First-principles data

## near-interface N vacancy in SiO$_{2}$/Si$_{3}$N$_{4}$, d = 6.2 Å from interface 2 into a-Si$_{3}$N$_{4}$, local coordination 3 × Si
DFT-HSE06 results
remark: one site in one model; a metastable level; the glass itself may hold the carrier; a nearby site is lower; a lower state of another sort isn't counted; this method missed its lab check; includes rebonding
vertical level above valence band of amorphous Si3N4 (charge +2 to +1): 2.59 eV
relaxation energy after the vertical transition (charge +2 to +1): 2.06 eV
mass-weighted displacement ΔQ between the charge states (+2/+1): 11.8 amu^½ Å